formula; case; functional; remark; result
aqueous cleavage of the Si-O bond of Si(CH3)2(OSi(CH3)3)-OSi(CH3)3 by acid hydrolysis with H3O⁺; 3 extra explicit H2O, [etchant] = 1 M, direct route, no adduct; ωB97M-V/SMD//B3LYP-D4; "this method missed its lab check; probably too high, as the hydronium must stay beside the bond"; "Gibbs energy of the reactant complex relative to the separated reactants (25 °C) 26.4 kJ/mol; Gibbs energy of the product complex relative to the separated reactants (25 °C) 38.9 kJ/mol"
the aqueous cleavage of the Si-O bond of Si(OH)3-OZr(OH)3 (a cluster model of a silicate of Zr) by water; 3 further explicit waters, in pure water, associative path; r2SCAN-D4/SMD//B3LYP-D4; "this method missed its lab check; includes the metal's uptake of water; the metal may hold too few waters; forms with a further bridge, which can be much lower, were left out"; "Gibbs energy of the reactant complex relative to the separated reactants (25 °C) -44.4 kJ/mol; Gibbs energy of the first transition state relative to the separated reactants (Si-O forms and H transfer, 25 °C) 27.0 kJ/mol; Gibbs energy of the intermediate relative to the separated reactants (adduct, 25 °C) 5.4 kJ/mol; Gibbs energy of the second transition state relative to the separated reactants (Si-O breaks, 25 °C) 19.3 kJ/mol; Gibbs energy of the product complex relative to the separated reactants (25 °C) -19.8 kJ/mol"
Si–C bond cleavage by HF in the low-k organosilicate cluster model SiF3-CH3 in aqueous solution; 2 additional explicit water molecules, 1 M etchant, associative mechanism; ωB97M-V/C-PCM//B3LYP-D4; this method missed its lab check; "Gibbs energy of the reactant complex relative to the separated reactants (25 °C) 34.0 kJ/mol; Gibbs energy of the first transition state relative to the separated reactants (Si-F forms and H transfer, 25 °C) 50.3 kJ/mol; Gibbs energy of the intermediate relative to the separated reactants (adduct, 25 °C) 53.4 kJ/mol; Gibbs energy of the second transition state relative to the separated reactants (Si-O forms, Si-C breaks and 2 H transfers, 25 °C) 153.6 kJ/mol; Gibbs energy of the product complex relative to the separated reactants (25 °C) -55.4 kJ/mol"
the aqueous oxidation of the Si-H bond of SiH(SiH3)2-H (a cluster model of silicon) by Cl2; 3 further explicit waters, etchant at 1 mol/L, one-step oxidation; LC-ωPBE-D3(BJ)/SMD//B3LYP-D4; this method missed its lab check; "Gibbs energy of the reactant complex relative to the separated reactants (25 °C) 27.0 kJ/mol; Gibbs energy of the transition state relative to the separated reactants (Si-O forms, H-Cl forms, Si-H breaks, Cl-Cl breaks and 2 H transfers, 25 °C) 54.2 kJ/mol; Gibbs energy of the product complex relative to the separated reactants (25 °C) -302.9 kJ/mol"
the aqueous cleavage of the Si-C bond of Si(CH2SiH3)(OH)2-CH2SiH3 (a cluster model of SiC or SiCO) by OH⁻; 3 further explicit waters, etchant at 1 mol/L, associative path; PBE0-D3(BJ)/SMD//B3LYP-D4; this method missed its lab check; "Gibbs energy of the reactant complex relative to the separated reactants (25 °C) -11.1 kJ/mol; Gibbs energy of the first transition state relative to the separated reactants (Si-O forms, 25 °C) 62.2 kJ/mol; Gibbs energy of the intermediate relative to the separated reactants (adduct, 25 °C) 46.8 kJ/mol; Gibbs energy of the second transition state relative to the separated reactants (Si-C breaks and H transfer, 25 °C) 106.6 kJ/mol; Gibbs energy of the product complex relative to the separated reactants (25 °C) -80.6 kJ/mol"
H3O⁺-mediated Si–N bond hydrolysis in Si(NH2)3–NHBH2 (SiBN cluster model) in aqueous solution; 3 additional explicit water molecules, 1 M etchant, associative mechanism; r2SCAN-D4/SMD//B3LYP-D4; this method missed its lab check; "Gibbs energy of the reactant complex relative to the separated reactants (25 °C) -21.6 kJ/mol; Gibbs energy of the first transition state relative to the separated reactants (Si-O forms, 25 °C) -2.0 kJ/mol; Gibbs energy of the first intermediate relative to the separated reactants (adduct, 25 °C) -31.6 kJ/mol; Gibbs energy of the second transition state relative to the separated reactants (3 H transfers, 25 °C) -18.5 kJ/mol; Gibbs energy of the second intermediate relative to the separated reactants (adduct, 25 °C) -84.9 kJ/mol; Gibbs energy of the third transition state relative to the separated reactants (Si-O forms and 2 H transfers, 25 °C) -31.0 kJ/mol"
aqueous cleavage of the Si-H bond of SiH(SiH3)2-H (a cluster model of silicon) by water (helped by F⁻); 3 additional explicit water molecules, 1 M etchant, associative mechanism; LC-ωPBE-D3(BJ)/SMD//B3LYP-D4; this method missed its lab check; "Gibbs energy of the reactant complex relative to the separated reactants (25 °C) 31.4 kJ/mol; Gibbs energy of the first transition state relative to the separated reactants (Si-O forms and 2 H transfers, 25 °C) 101.0 kJ/mol; Gibbs energy of the intermediate relative to the separated reactants (adduct, 25 °C) 103.4 kJ/mol; Gibbs energy of the second transition state relative to the separated reactants (Si-H breaks and 2 H transfers, 25 °C) 114.7 kJ/mol; Gibbs energy of the product complex relative to the separated reactants (25 °C) -19.7 kJ/mol"
aqueous oxidation of the Ge-Ge bond of Ge(SiH3)2(OH)-GeH3 (a cluster model of SiGe) by peracetic acid; one-step oxidation, [etchant] = 1 M, 3 extra explicit H2O; PBE0-D3(BJ)/SMD//B3LYP-D4; this method missed its lab check; "Gibbs energy of the reactant complex relative to the separated reactants (25 °C) 14.1 kJ/mol; Gibbs energy of the transition state relative to the separated reactants (3 Ge-O bonds form, Ge-Ge breaks and O-O breaks, 25 °C) 115.5 kJ/mol; Gibbs energy of the product complex relative to the separated reactants (25 °C) -332.8 kJ/mol"
aqueous cleavage of the Sn-O bond of Sn(CH3)(OH)2-OSn(OH)2CH3 (a cluster model of a tin-oxo resist) by HF2⁻ with NH4⁺; route starting with metal binding of the new group, in 1 M pre-associated etchant with 3 extra explicit solvent waters; r2SCAN-D4/SMD//B3LYP-D4; "this method missed its lab check; includes the metal's uptake of water; the metal may hold too few waters; forms with a further bridge, which can be much lower, were left out"; "Gibbs energy of the reactant complex relative to the separated reactants (25 °C) -13.0 kJ/mol; Gibbs energy of the first transition state relative to the separated reactants (Sn-F forms, 25 °C) 0.0 kJ/mol; Gibbs energy of the first intermediate relative to the separated reactants (with the bond whole and a new group other than water on the metal, 25 °C) -47.3 kJ/mol; Gibbs energy of the second transition state relative to the separated reactants (Sn-F forms, 25 °C) -5.5 kJ/mol; Gibbs energy of the second intermediate relative to the separated reactants (with the bond whole and a new group other than water on the metal, 25 °C) -44.0 kJ/mol; Gibbs energy of the third transition state relative to the separated reactants (2 H transfers, 25 °C) -26.3 kJ/mol"
the aqueous cleavage of the Si-N bond of SiF3-NHSiH3 (a cluster model of silicon nitride) by water (helped by H2PO4⁻); 3 further explicit waters, etchant at 1 mol/L, associative path; PBE0-D3(BJ)/SMD//B3LYP-D4; this method missed its lab check; "Gibbs energy of the reactant complex relative to the separated reactants (25 °C) 17.3 kJ/mol; Gibbs energy of the first transition state relative to the separated reactants (Si-O forms and 3 H transfers, 25 °C) 21.5 kJ/mol; Gibbs energy of the first intermediate relative to the separated reactants (adduct, 25 °C) -13.8 kJ/mol; Gibbs energy of the second transition state relative to the separated reactants (H transfer, 25 °C) 7.5 kJ/mol; Gibbs energy of the second intermediate relative to the separated reactants (adduct, 25 °C) -18.4 kJ/mol; Gibbs energy of the third transition state relative to the separated reactants (Si-O forms, 25 °C) 6.2 kJ/mol"
Ga-O bond breaking by HF2⁻(aq) in Ga2O3 modeled as a GaF2(H2O)-OGa(OH)2(H2O) cluster; 3 added explicit waters, c(etchant) = 1 mol/L, via initial addition of the new group to the metal; LC-ωPBE-D3(BJ)/SMD//B3LYP-D4; "this method missed its lab check; includes the metal's uptake of water; the metal may hold too few waters; forms with a further bridge, which can be much lower, were left out"; "Gibbs energy of the reactant complex relative to the separated reactants (25 °C) -1.0 kJ/mol; Gibbs energy of the first transition state relative to the separated reactants (Ga-F forms and H transfer, 25 °C) 7.8 kJ/mol; Gibbs energy of the first intermediate relative to the separated reactants (with the bond whole and a new group other than water on the metal, 25 °C) -20.3 kJ/mol; Gibbs energy of the second transition state relative to the separated reactants (Ga-F forms, 25 °C) -3.7 kJ/mol; Gibbs energy of the second intermediate relative to the separated reactants (with the bond whole and a new group other than water on the metal, 25 °C) -37.4 kJ/mol; Gibbs energy of the third transition state relative to the separated reactants (Ga-O breaks, 25 °C) -9.5 kJ/mol"
acid hydrolysis of the Si–N bond in the silicon nitride cluster model Si(NHSiH3)2F-NHSiH3 by H3O⁺ in aqueous solution; 3 additional explicit water molecules, 1 M etchant, associative mechanism; r2SCAN-D4/SMD//B3LYP-D4; this method missed its lab check; "Gibbs energy of the reactant complex relative to the separated reactants (25 °C) 31.0 kJ/mol; Gibbs energy of the first transition state relative to the separated reactants (Si-O forms, 25 °C) 48.4 kJ/mol; Gibbs energy of the first intermediate relative to the separated reactants (adduct, 25 °C) 24.4 kJ/mol; Gibbs energy of the second transition state relative to the separated reactants (H transfer, 25 °C) 31.6 kJ/mol; Gibbs energy of the second intermediate relative to the separated reactants (adduct, 25 °C) 20.0 kJ/mol; Gibbs energy of the third transition state relative to the separated reactants (H transfer, 25 °C) 26.5 kJ/mol"